First-principles data

Q: What does rVV10 give for 1T-platinum disulfide (P$\bar{3}$m1)?
A: The formation energy is -0.39 eV atom⁻¹.
Experimentally, PtS2 (P-3m1) has a formation enthalpy of -108.8 kJ/mol.

Q: What does hybrid DFT (HSE06) give for Nb3Au (Pm-3n)?
A: The formation energy is -0.11 eV atom⁻¹.

Task: estimate the vdW-DF-cx result for zircon-type yttrium arsenate.
Answer: formation energy -2.50 eV atom⁻¹

Q: What does HSE06+D3 give for layered perovskite Sr2RuO4 (I4/mmm)?
A: The formation energy is -2.29 eV atom⁻¹.

Task: estimate the r²SCAN+D3 result for TaCl4 (C2/m).
Answer: formation energy -1.61 eV atom⁻¹
Measurements on TaCl4 (C2/m) find a formation enthalpy of -705 kJ/mol (monoclinic, 298 K).

Q: What does DFT (PBEsol) give for Cs$_{2}$HgSe$_{2}$ (Pbam)?
A: The formation energy is -0.87 eV atom⁻¹.

Q: What does r²SCAN+D4 give for wurtzite beryllium oxide (P6$_{3}$mc)?
A: The formation energy is -3.02 eV atom⁻¹.
Measurements on BeO (P63mc) find a formation enthalpy of -610 kJ/mol (298 K).

Q: What does DFT (PBEsol) give for Nb2C (Pnma)?
A: The formation energy is -0.56 eV atom⁻¹.
Measurements on Nb2C (phase not stated) find a formation enthalpy of -190 kJ/mol, or -0.65641 eV/atom (298 K).